Au2FeCoF12 [#2] | rev-vdW-DF2 | computed energy band gap: 0.00 eV
ReTe2(001) surface [#205], 6.5 Å film | vdW-DF2 | computed energy band gap: 0.00 eV
Hf6Rh8NiPt [#139] | r²SCAN-L (remark: doubtful: it includes the strain energy of another functional's geometry) | Hf3Rh4Ni–Hf3Rh4Pt mixing energy (P4/mmm endmembers as reference): -12.74 meV/atom
VMn3Te8, Cr(Mn) in a sheet, 1 in 9 | optB88-vdW | WF: 5.05 eV
MgZn2Se3 [I-4m2], (100) surface, 10.1 Å film | vdW-DF3-opt1 | E_vac − E_CBM: 4.09 eV
Ni12Sn3Sb [#123], Mn(Ni) (site 2 of 5), 4.17% Mn | SOGGA | electronic DOS in a window of about ±0.4 eV centered on the Fermi energy: 0.717 states/eV per atom | spin polarisation in the vicinity of the Fermi level: -6.40 % | total magnetic moment per cell: 2.705 Bohr magnetons | maximum atom-resolved spin moment: 2.755 Bohr magnetons
CaPtP(110) surface [#26], 3.8 Å film | r2SCAN | E_vac − E_CBM: 1.97 eV
Hg2SeS [#8] | PBEsol | bulk modulus: 55 GPa